Calculations on Si on N's site in free-standing monolayer h-BN with HSE06 (remark: depends on the cell's size; not checked against measurements) yield a formation energy when neutral (from diamond-structure Si and N2 gas) of 7.73 eV.
With HSE06, we obtain for O2 on Se's site in free-standing monolayer 1T-PtSe2 (remark: depends on the cell's size; a hybrid suits the metal reservoir poorly; a lower bound, as the guest's own compounds aren't counted; not checked against measurements) a formation energy when neutral (Pt-rich, with O from O2 gas) of -0.39 eV and a formation energy when neutral (Se-rich, with O from O2 gas) of 0.38 eV.
Calculations on substitutional Y on the S site in freestanding 2H-WS2 monolayer with r²SCAN+rVV10 (remark: a lower bound, as the guest's own compounds aren't counted; not checked against measurements) yield a formation energy when neutral (W-rich, with Y from hcp Y) of 0.65 eV and a formation energy when neutral (S-rich, with Y from hcp Y) of 1.92 eV.
With rev-vdW-DF2, we obtain for free-standing 1T-SnS2 monolayer with Be at the Sn site (remark: a lower bound, as the guest's own compounds aren't counted; not checked against measurements) a formation energy when neutral (Sn-rich, with Be from hcp Be) of 0.71 eV and a formation energy when neutral (S-rich, with Be from hcp Be) of -0.40 eV.
With rev-vdW-DF2, we obtain for vanadium on Mo's site beside O on S's site in free-standing monolayer 2H-MoS2 (remark: a lower bound, as the guest's own compounds aren't counted; not checked against measurements) a formation energy when neutral (Mo-rich, with V from bcc V and O from O2 gas) of -2.59 eV and a formation energy when neutral (S-rich, with V from bcc V and O from O2 gas) of -3.93 eV.
With r²SCAN+rVV10, we obtain for substitutional Ti on the Te site in freestanding 2H-MoTe2 monolayer (remark: a lower bound, as the guest's own compounds aren't counted; not checked against measurements) a formation energy when neutral (Mo-rich, with Ti from hcp Ti) of 1.73 eV and a formation energy when neutral (Te-rich, with Ti from hcp Ti) of 2.06 eV.
Calculations on (O2)_S defect in isolated 1L 1T-ZrS2 with r²SCAN+rVV10 (remark: the same atoms are lower as another defect; not checked against measurements) yield a formation energy when neutral (from O2 gas and α-S) of -3.79 eV.
With HSE06, we obtain for oxygen-for-selenium substitution paired with a neighbouring selenium vacancy within the same selenium sublayer of free-standing 1L 2H-MoSe2 (remark: not checked against measurements) a formation energy when neutral (from O2 gas and solid Se) of 1.69 eV.